First-principles data

We ran transition-state theory on rev-vdW-DF2//r2SCAN+rVV10 on the reaction Ru(PhEt)(Et-chd) → Ru(PhEt)* + Et-chd* (Ru(PhEt)(Et-chd) = (1-ethyl-1,4-cyclohexadiene)(ethylbenzene)ruthenium) on clean Ru(0001) surface (A = 1.01 nm², P = 10 Pa) (remark: this method missed its lab check on sticking probabilities; a higher saddle may lie on the way) and found that its log10(k_rev/s⁻¹) at 250 °C is -9.7 and its base-10 logarithm of the reactive sticking coefficient, 250 °C is 0.0.